First-principles data

trigonal ZrHf$_{2}$CN$_{2}$ (space group P-3m1, trigonal) was studied in PBE, where its density of states within about 0.4 eV of the Fermi level equals 0.287 states/eV per atom.

A neutral Ni-on-As antisite in NiAsSe (space group P213) (24-atom cell) was studied in PBE, where its density of states within about 0.4 eV of the Fermi level equals 0.594 states/eV per atom and its spin polarisation near the Fermi level equals -1.92 %.

Within r2SCAN, a neutral C-site vacancy in trigonal HfTi$_{2}$CN$_{2}$ (space group P3m1, trigonal) (supercell of 24 atoms) is found to have a density of states within about 0.4 eV of the Fermi level of 0.354 states/eV per atom.

Within r2SCAN, B at the N position (site 1 of 2) in monoclinic Ti$_{5}$C$_{2}$N$_{3}$ (space group C2/m, monoclinic) (with 11.1% boron) is found to have a density of states within about 0.4 eV of the Fermi level of 0.300 states/eV per atom.

Within PBE+D3(BJ), P at the S position in hexagonal WNbS$_{2}$Se$_{2}$ (space group P-6m2, hexagonal) (substitution level 1/8) is found to have a density of states within about 0.4 eV of the Fermi level of 0.471 states/eV per atom.

Within PBE, cubic ordered GaSb$_{0.75}$P$_{0.25}$ (space group P-43m, cubic) is found to have a density of states within about 0.4 eV of the Fermi level of 0.041 states/eV per atom.

Within PBEsol, Ge substituting for N (next to 2 Lu and 4 Ti) in LuTiN2 (space group P4/mmm) (1 in 16) is found to have a density of states within about 0.4 eV of the Fermi level of 0.292 states/eV per atom.

O at the N position (site 5 of 8) in trigonal ordered W$_{0.375}$Mo$_{0.625}$N (space group P3m1, trigonal) (with 12.5% oxygen) was studied in PBE, where its density of states within about 0.4 eV of the Fermi level equals 0.474 states/eV per atom.

A neutral Ge-site vacancy (site 6 of 7) in monoclinic ordered Si$_{0.125}$Ge$_{0.875}$ (space group Cm, monoclinic) (supercell of 32 atoms) was studied in PBE, where its density of states within about 0.4 eV of the Fermi level equals 0.153 states/eV per atom.

Within r2SCAN, Sb substituting for Sn (site 2 of 2) in SnGe2 (space group P3m1) (1 in 8) is found to have a density of states within about 0.4 eV of the Fermi level of 0.134 states/eV per atom.

Within PBE, orthorhombic PtPdSTe (space group Pmm2, orthorhombic) (remark: doubtful) is found to have a density of states within about 0.4 eV of the Fermi level of 0.219 states/eV per atom.

Within PBE, neutral Pt on the Te site in rhombohedral PtTe (space group R-3m, rhombohedral) (supercell of 28 atoms) is found to have a density of states within about 0.4 eV of the Fermi level of 0.488 states/eV per atom.

Within WC, orthorhombic Al$_{8}$Cu$_{3}$Ir (space group C222, orthorhombic) is found to have a density of states within about 0.4 eV of the Fermi level of 0.379 states/eV per atom.

Sc at the Sr position in hexagonal CuSrSb (space group P6$_{3}$/mmc, hexagonal) (with 12.5% scandium) was studied in r2SCAN, where its density of states within about 0.4 eV of the Fermi level equals 0.366 states/eV per atom.

Mo6SnS8 (space group R-3) was studied in r2SCAN (remark: doubtful: the average over energy may be far from the value at the Fermi level itself, and can even change the other way), where its density of states within about 0.4 eV of the Fermi level equals 0.487 states/eV per atom.

Within PBE, P at the Te position (site 2 of 2) in rhombohedral IrSeTe (space group R3, rhombohedral) (substitution level 1/8) is found to have a density of states within about 0.4 eV of the Fermi level of 0.606 states/eV per atom.

Within AM05, monoclinic SiGe$_{4}$C (space group Cm, monoclinic) is found to have a density of states within about 0.4 eV of the Fermi level of 0.257 states/eV per atom.

Within r2SCAN, Hf at the Zr position (site 2 of 2) in monoclinic ordered Zr$_{0.5}$Ti$_{0.5}$N (space group C2/m, monoclinic) (with 16.7% hafnium) is found to have a density of states within about 0.4 eV of the Fermi level of 0.385 states/eV per atom.

Within AM05, Pb at the Ti position (next to 2 C and 4 N) in orthorhombic Ti$_{2}$CN (space group Pmmn, orthorhombic) (with 6.25% lead) is found to have a density of states within about 0.4 eV of the Fermi level of 0.314 states/eV per atom.

Within PBE, N at the C position in zirconium carbosulfide MAX phase (substitution level 1/8) is found to have a density of states within about 0.4 eV of the Fermi level of 0.251 states/eV per atom.

Within TPSS, a neutral Ge vacancy in Ge2SiC (space group P-4m2) (32-atom cell) is found to have a density of states within about 0.4 eV of the Fermi level of 0.197 states/eV per atom.

Within PBE, S at the O position in tetragonal BiY$_{2}$O$_{2}$ (space group I4/mmm, tetragonal) (with 10% sulfur) is found to have a density of states within about 0.4 eV of the Fermi level of 0.139 states/eV per atom.

A neutral Sb vacancy in Ni2AsSb (space group P-6m2) (32-atom cell) was studied in PBEsol, where its density of states within about 0.4 eV of the Fermi level equals 0.582 states/eV per atom.

P substituting for Te (next to 3 Pd) in PdPtTe2 (space group R3m) (1 in 14) was studied in optB88-vdW, where its density of states within about 0.4 eV of the Fermi level equals 0.484 states/eV per atom.

TaNb3AsP3 (space group Cm) was studied in r2SCAN, where its density of states within about 0.4 eV of the Fermi level equals 0.208 states/eV per atom.

AuSb2 (space group Pa-3) was studied in r2SCAN, where its density of states within about 0.4 eV of the Fermi level equals 0.402 states/eV per atom.

A neutral H interstitial in MgHfB4 (space group Pmmm) (24-atom cell) was studied in PBEsol, where its density of states within about 0.4 eV of the Fermi level equals 0.187 states/eV per atom.

Al at the Co position in trigonal NiCo$_{2}$Si$_{6}$ (space group P-3m1, trigonal) (with 25% aluminum) was studied in WC, where its density of states within about 0.4 eV of the Fermi level equals 0.247 states/eV per atom.

Within PBE+D3(BJ), neutral Ti on the Te site in hexagonal TiWS$_{2}$Te$_{2}$ (space group P-6m2, hexagonal) (supercell of 24 atoms) is found to have a density of states within about 0.4 eV of the Fermi level of 0.510 states/eV per atom, a spin polarisation near the Fermi level of 0.19 % and a largest spin moment on one atom of 0.518 μB.

A neutral S-site vacancy in lautite (CuAsS) (supercell of 24 atoms) was studied in PBE, where its density of states within about 0.4 eV of the Fermi level equals 0.117 states/eV per atom.

Within PBEsol, Ga at the Al position in trigonal AlTaTiC (space group P-3m1, trigonal) (substitution level 1/8) is found to have a density of states within about 0.4 eV of the Fermi level of 0.324 states/eV per atom.

Co substituting for Ir in Ti2Ru2IrRhAl2 (space group I4mm) (1 in 4) was studied in r2SCAN+rVV10 (remark: doubtful), where its density of states within about 0.4 eV of the Fermi level equals 0.250 states/eV per atom.